Formula & Space group & Functional & Theoretical band gap Eg [eV] \\
\hline
tetragonal TiVN & P4/nmm & HSE06 hybrid DFT & 0.00 \\
orthorhombic Ba2Pt2Zn & Immm & HSE06 hybrid DFT & 0.00 \\